* rhombohedral AlLaO3 in R-3c, migration of the In interstitial, q=+1: r2SCAN meta-GGA (remark: r2SCAN's barrier changed by -0.31 eV from the smaller supercell to the larger, so it may not be converged in the cell's size) migration barrier (within the (0 0 1) plane) 1.01 eV, upper bound on the migration barrier (in all three dimensions) 1.04 eV
* Ca2Al2Se5 (calcium aluminum selenide) in P-3m1: r²SCAN+rVV10 layer strain when freed 0.0 %, layer spacing in the crystal 16.67 Å, shortest contact between layers 4.02 Å
* (001)-oriented ordered ScSe0.2S0.8 surface in Immm, outermost layer a half layer of ScSe, subsurface S: r2SCAN meta-GGA work function 2.90 eV
* La4Si2O7S3 in I41/amd, Zr on La's site, site 16h at 0 0.01 0.34: HSE06 hybrid DFT transition level above valence band (+2/+1) 0.01 eV, transition level below conduction band (+2/+1) 3.73 eV, transition level above valence band (+1/0) 2.74 eV, transition level below conduction band (+1/0) 1.01 eV, transition level above valence band (0/-1) 3.06 eV, transition level below conduction band (0/-1) 0.68 eV
* Zn8Se7S in F-43m, (100) surface, ending in half a plane of Zn over 4 Se, from the bulk band edges: HSE06 hybrid DFT ionization energy 5.94 eV
* (310)-oriented Bi2Se3O10 surface in C2/c, outermost layer Bi, subsurface BiO3: r2SCAN meta-GGA surface energy 0.28 J/m2
* Y5S7 in C2/m: r2SCAN meta-GGA nearest neighbours (Y–S) 2.68 Å
* (41-50)-oriented rhombohedral BaCN2 surface, outermost layer N, subsurface BaC (out of BaCN), a half layer of N, Ba, C, N (out of BaCN), BaC and N, from the bulk band edges: HSE06 hybrid DFT ionization energy 4.76 eV
* Sr2PO3N in Pnma, Sr-site vacancy (V_Sr), 4c position, (x, y, z) = (0.16, 0.25, 0.58): r²SCAN with HSE06 band edges zero phonon line (electron capture at charge -1) 3.67 eV, relaxation energy (electron capture at charge -1) 1.17 eV, mean phonon energy (electron capture at charge -1) 74 meV, lower bound on the Huang Rhys factor (electron capture at charge -1) 15.8, classical barrier to nonradiative capture (electron capture at charge -1) 1.33 eV, emission peak if radiative (electron capture at charge -1) 2.49 eV
* TiTa4W3 intermetallic in Pmmm, (010) facet, outermost layer TiTa2W, subsurface Ta2W2: r2SCAN meta-GGA work function 4.72 eV
* La3BiO3 (lanthanum bismuth oxide) in C2/m, (10-2) facet, outermost layer 2 O, subsurface O: r2SCAN meta-GGA tensile surface stress averaged over directions 1.1 N/m
* P2N6H10S in P21/c, Br on S's site: r²SCAN+rVV10 with HSE06 band edges transition level above valence band (0/-1) 3.04 eV, transition level below conduction band (0/-1) 2.61 eV